DFT results

Calculations on the gas-phase dissociative ionization e⁻ + PO2I → POI + O⁺ + 2 e⁻ with PBE0-D3(BJ)//ωB97X-D3(BJ) (remark: not checked against measurements) yield a thermochemical threshold Eth(0 K) of 18.79 eV.

Calculations on the gas-phase dissociative electron attachment e⁻ + PbMe4 → PbMe3 + CH3⁻ with B2GP-PLYP-D3(BJ)//ωB97X-D3(BJ) (remark: not checked against measurements) yield a thermochemical threshold Eth(0 K) of 2.43 eV.

Calculations on dissociative ionization of gas-phase AlF2Br by electron impact to give AlFBr⁺ + F + 2e⁻ with PBE0-D3(BJ)//ωB97X-D3(BJ) (remark: not checked against measurements) yield a thermochemical threshold Eth(0 K) of 14.45 eV.

Calculations on dissociative attachment of a free electron to an isolated AgS molecule producing Ag and S⁻ with r2SCAN-D4//ωB97X-D3(BJ) (remark: not checked against measurements) yield a thermochemical threshold Eth(0 K) of 0.31 eV.

With r2SCAN-D4//ωB97X-D3(BJ), we obtain for the electron-induced loss of a singly charged bromine cation from gas-phase ReBr5 leaving neutral ReBr4 and 2 free electrons (remark: not checked against measurements) a thermochemical threshold Eth(0 K) of 14.09 eV.

Calculations on dissociative ionization of gas-phase CoH2F by electron impact to give CoHF⁺ + H + 2e⁻ with B2GP-PLYP-D3(BJ)//ωB97X-D3(BJ) (remark: not checked against measurements; a ground state's spin is unsure; a species has a lower, rearranged form) yield a thermochemical threshold Eth(0 K) of 11.42 eV.

Calculations on the gas-phase dissociative ionization e⁻ + GeH2(AsH3) → GeH(AsH3) + H⁺ + 2 e⁻ with ωB97M-V//ωB97X-D3(BJ) (remark: not checked against measurements) yield a thermochemical threshold Eth(0 K) of 16.39 eV.

Calculations on the gas-phase dissociative electron attachment e⁻ + AlMe2(StBu) → AlMe(StBu)⁻ + CH3 with r2SCAN-D4//ωB97X-D3(BJ) (remark: not checked against measurements) yield a thermochemical threshold Eth(0 K) of 1.95 eV.

Calculations on the gas-phase dissociative ionization e⁻ + Mg(tBu)Cl → MgCl⁺ + tBu + 2 e⁻ with B2GP-PLYP-D3(BJ)//ωB97X-D3(BJ) (remark: not checked against measurements) yield a thermochemical threshold Eth(0 K) of 9.76 eV.

With CCSD(T)//ωB97X-D3(BJ), we obtain for the gas-phase reaction e + ZrF(NH2) → NH2⁺ + ZrF + 2e (remark: not checked against measurements; a ground state's spin is unsure) a thermochemical threshold Eth(0 K) of 15.26 eV.

Calculations on dissociative electron attachment to gas-phase CrO2 yielding CrO⁻ + O with CCSD(T)//ωB97X-D3(BJ) (remark: not checked against measurements; some of this molecule's thresholds have a large triples correction; a ground state's spin is unsure) yield a thermochemical threshold Eth(0 K) of 4.43 eV.

Calculations on the gas-phase dissociative ionization e⁻ + GaMe2(CH2tBu) → GaMe2⁺ + CH2tBu + 2 e⁻ with ωB97M-V//ωB97X-D3(BJ) (remark: not checked against measurements) yield a thermochemical threshold Eth(0 K) of 9.01 eV.

Calculations on the gas-phase ion-pair formation e⁻ + TeH(SiMe3) → Te(SiMe3)⁺ + H⁻ + e⁻ with r2SCAN-D4//ωB97X-D3(BJ) (remark: not checked against measurements) yield a thermochemical threshold Eth(0 K) of 9.90 eV.

With r2SCAN-D4//ωB97X-D3(BJ), we obtain for dissociative electron attachment to gas-phase TaCl5(C2H4) yielding TaCl4(C2H4)⁻ + Cl (remark: not checked against measurements) a thermochemical threshold Eth(0 K) of 0.40 eV.

With PBE0-D3(BJ)//ωB97X-D3(BJ), we obtain for the gas-phase dissociative electron attachment e⁻ + ReOF2 → ReF2 + O⁻ (remark: not checked against measurements) a thermochemical threshold Eth(0 K) of 5.19 eV.

With PBE0-D3(BJ)//ωB97X-D3(BJ), we obtain for the gas-phase ion-pair formation e⁻ + Ir(hfac)(cod) → Ir(hfac)⁻ + cod⁺ + e⁻ (cod: 1,5-cyclooctadiene, hfac: hexafluoroacetylacetonato) (remark: not checked against measurements; the double hybrid and the other functionals disagree) a thermochemical threshold Eth(0 K) of 11.79 eV.

Calculations on dissociative electron attachment to gas-phase Nb(O)H3 yielding NbH3⁻ + O with r2SCAN-D4//ωB97X-D3(BJ) (remark: not checked against measurements) yield a thermochemical threshold Eth(0 K) of 6.59 eV.

Calculations on the gas-phase dissociative ionization e⁻ + BMe2Cl → BMeCl + CH3⁺ + 2 e⁻ with r2SCAN-D4//ωB97X-D3(BJ) (remark: not checked against measurements) yield a thermochemical threshold Eth(0 K) of 14.28 eV.

Calculations on dissociative ionization of gas-phase TeO2Br by electron impact to give TeOBr⁺ + O + 2e⁻ with r2SCAN-D4//ωB97X-D3(BJ) (remark: not checked against measurements) yield a thermochemical threshold Eth(0 K) of 11.67 eV.

With PBE0-D3(BJ)//ωB97X-D3(BJ), we obtain for the gas-phase dissociative electron attachment e⁻ + aniline → Ph⁻ + NH2 (remark: not checked against measurements) a thermochemical threshold Eth(0 K) of 3.48 eV.

Calculations on gas-phase negative ion formation via e⁻ + RhClBr → RhCl + Br⁻ with B2GP-PLYP-D3(BJ)//ωB97X-D3(BJ) (remark: not checked against measurements) yield a thermochemical threshold Eth(0 K) of -0.74 eV.

With r2SCAN-D4//ωB97X-D3(BJ), we obtain for the gas-phase dissociative ionization e⁻ + WEtF5 → WF5⁺ + C2H5 + 2 e⁻ (remark: not checked against measurements) a thermochemical threshold Eth(0 K) of 10.76 eV.

With CCSD(T)//ωB97X-D3(BJ), we obtain for dissociative ionization of gas-phase CrF4 by electron impact to give CrF3⁺ + F + 2e⁻ (remark: not checked against measurements; some of this molecule's thresholds have a large triples correction) a thermochemical threshold Eth(0 K) of 15.28 eV.

With B2GP-PLYP-D3(BJ)//ωB97X-D3(BJ), we obtain for the gas-phase ion-pair formation e⁻ + Sb(CF3) → Sb⁺ + CF3⁻ + e⁻ (remark: not checked against measurements; an atom's spin-orbit lowering may be too small) a thermochemical threshold Eth(0 K) of 8.94 eV.